NiTiGe [Pnma, no. 62]; GGA-PBEsol; volume per atom: 14 Å³/atom